Calculated properties

When the elementary step CH2OH* + * → CHOH* + H* on Ir(111) is calculated with rev-vdW-DF2, the carbon-hydrogen distance in the activated complex (bond being broken) is 1.40 Å, the magnitude of the imaginary frequency at the transition state in the rigid-slab approximation is 567 cm^-1, the q_ads(TS), net Bader charge is -0.12 e and the ZPE correction to the forward barrier is -0.14 eV.
We ran PBEsol ΔSCF on r2SCAN+rVV10 geometries on a C atom (in C2H5Zn; bonded to 2 H, C and Zn) of reacted ZnEt2 (split into C2H5Zn (on Ru) and C2H5 (on Ru)) on clean RuAl(110) surface (coverage = 1.00/nm2) (remark: not checked against measurements; other products may be lower) and found that its core-level C 1s binding-energy shift (relative to C bonded to 2 H, C and Zn in gaseous ZnEt2, after adding the adsorbate-free surface's work function) is -1.49 eV.
We ran GGA-PBEsol on random vacancies on the Ni sublattice of nickel disilicide (NiSi2) (Fm-3m) (12.1 defects per 100 lattice sites, i.e. 36% of the Ni sublattice) and found that its calculated density is 4.22 g cm⁻³ and its volume dilatation referred to a perfect lattice of as many sites (uncertain by no less than 0.5 percentage points) is -6.0 %.
We ran r²SCAN on the tetragonal polymorph of ZrO2 (P42/nmc) with 3.12% of its cation sites taken by Ga and 3.12% by Nb (cell and ions relaxed to zero stress, single Zr30GaNbO64 SQS cell) (remark: not checked against measurements) and found that its short lattice constant of the pseudocubic cell is 5.083 Å, its intermediate-length cell edge in the pseudocubic setting is 5.085 Å and its largest pseudocubic lattice parameter is 5.232 Å.
We ran ωB97M-V//ωB97X-D3(BJ) on the gas-phase ion-pair formation e⁻ + GaH(OiPr) → Ga(OiPr)⁺ + H⁻ + e⁻ (remark: not checked against measurements) and found that its thermodynamic threshold energy at 0 K is 9.07 eV.
We ran GGA-PBEsol on Pt at the coincidence-site interface formed by joining Cu(111) to Ru(0001) (one solute per 0.72 nm² of interface, lattice-matched at 13:12 surface cells with a 16.1° twist, mismatch strain of -2.7% and -2.7% taken up by Ru) (remark: the same calculation in r2SCAN missed its lab check; an idealized interface, with no sites tried inside the Ru; the conductor would break within itself first) and found that its effect of solute on work of separation, per solute atom, Rice-Wang (positive = cohesion-enhancing, negative = embrittling), Cu-side fracture surface carrying the solute is -0.17 eV.
We ran r2SCAN+rVV10 on Gd-substituted wurtzite Al0.83Sc0.17N (8.33% cation-site substitution) (cell and ions relaxed to zero stress, single Al36Sc8Gd4N48 SQS cell) (remark: not checked against measurements) and found that its cell length a is 3.247 Å and its c lattice parameter is 5.049 Å.
We ran optB88-vdW//rev-vdW-DF2 on the reaction HMe-amd* → Me-amd* + H* on Ru/Si-terminated CsCl-type RuSi(110) (HMe-amd: N,N'-dimethylacetamidine, Me-amd: N,N'-dimethylacetamidinate) (remark: not checked against measurements) and found that its ΔE of reaction with adsorbates at infinite separation is -0.29 eV.
When an unsupported (10-10) film with a thickness of 1.12 nm, made of molybdenum monophosphide (MoP) (P-6m2) (8 atomic planes, asymmetric terminations, P-terminated upper surface with an ordered array of 9.7 Cl adatoms per nm², 300 K, current parallel to [0001]) is calculated with r²SCAN (remark: not checked against measurements; the adsorbed atoms are so close that they probably repel and overlap), the ballistic conductance per unit width is 6.85 G₀/nm, the Sharvin conductance per unit cross section G_Sh/A is 0.473 ×10¹⁵ S/m², the (G_bal/A)/(G_bal/A)_bulk is 0.645, the ratio of electrical conductivity to that of the bulk for a common constant relaxation time is 0.364 and the G_bal/G_bal,clean along the same crystal direction is 0.850.
When a Si dangling bond with back-bonds to two Si and one Ge near the interface between the HfO2/SiO2 bilayer and Si0.5Ge0.5(001) pseudomorphic to Si (Si0.5Ge0.5 side, 0.6 Å from interface 1, i.e. the upper (001) face of Si0.5Ge0.5 meeting SiO2) is calculated with HSE (remark: one site in one model; one charge is only metastable; this method failed its lab check on Si and SiC), the ε(+1/0) − E_VBM, Si0.5Ge0.5 is -0.21 eV.
When the reaction Ru(dmbd)(CO)3* → Ru(CO)3* + dmbd* on Ru(10-15) (dmbd: 2,3-dimethylbutadiene) is calculated with harmonic transition-state theory on optB88-vdW//rev-vdW-DF2 (remark: the same calculation in rev-vdW-DF2 missed its lab check on barriers; the path may rise further; it probably has a faster way to split; only an estimate, as no saddle converged), the lg(k_fwd/s⁻¹) at 200 °C is 5.7, the lg(k_fwd/s⁻¹) at 300 °C is 7.1, the lg(k_fwd/s⁻¹) at 400 °C is 8.1, the lg(k_rev/s⁻¹) at 300 °C, site-normalised, unit coverages is -11.5 and the common logarithm of the reaction probability per molecule striking the surface from the gas at 300 °C is 0.0.
We ran r2SCAN+rVV10 on a free-standing (101) slab of polar orthorhombic (Pca21) HfO2 with 6 cation layers (bulk P ∥ c, clean slab) (remark: this method missed its lab check; it may have no barrier to the lower form; only metastable) and found that its expansion (+) or contraction (−) of the 1–2 cation layer spacing relative to bulk (numbering starts at the face the polarization points toward) is -0.3 %, its expansion (+) or contraction (−) of the 2–3 cation layer spacing relative to bulk (numbering starts at the face the polarization points toward) is -3.9 %, its expansion (+) or contraction (−) of the 3–4 cation layer spacing relative to bulk (numbering starts at the face the polarization points toward) is -3.5 %, its expansion (+) or contraction (−) of the 4–5 cation layer spacing relative to bulk (numbering starts at the face the polarization points toward) is 8.9 % and its expansion (+) or contraction (−) of the 5–6 cation layer spacing relative to bulk (numbering starts at the face the polarization points toward) is -12.1 %.
When the reaction Mo(CO)6 → Mo(CO)5* + CO at a full inhibitor layer of pivalic acid (bound by tBuCOOH + NH2* → C5H9O2* + NH3; 3.4 per nm²) on amorphous Si3N4, surface groups: 4.3 NH2/nm² + 4.3 NH/nm² (at a gas pressure of 10 Pa, in a 1.16 nm² simulation cell) is calculated with transition-state theory on optB88-vdW//r2SCAN+rVV10 (remark: not checked against measurements; from a constrained structure, not a true saddle; its edge-sharing tetrahedra may be unusually reactive; one patch of a glass that a learned potential made; the final products' energy is unknown; the slab has a lower form; with estimated vibrations), the lg(r_net / s⁻¹) per site, competing pathways excluded, T = 150 °C is -67.0, the lg(r_net / s⁻¹) per site, competing pathways excluded, T = 250 °C is -54.3 and the lg(r_net / s⁻¹) per site, competing pathways excluded, T = 350 °C is -45.6.
We ran r2SCAN+rVV10 on a 4-atom Pd cluster on bare TiN(100) (unreacted with the surface) (remark: this method missed its lab check) and found that its energy of the heaped or upright form less the flat-lying form is -0.26 eV.
When an O vacancy with added NH near the interface of amorphous Al2O3 on amorphous InGaZnO4 (1.5 Å into the amorphous InGaZnO4 from interface 1) is calculated with HSE (remark: one site in one model; a metastable level; the glass itself may hold the carrier; this method missed its lab check), the E(+3/+2) − E_V, with E_V of amorphous InGaZnO4 is 0.96 eV.
We ran ωB97M-V//ωB97X-D3(BJ) on the gas-phase dissociation RhCp(CO)(CNMe)⁺ → RhCp(CO) + CNMe⁺ (CNMe: methyl isocyanide) (remark: not checked against measurements; a ground state's spin is unsure) and found that its ΔE of dissociation at 0 K is 7.20 eV.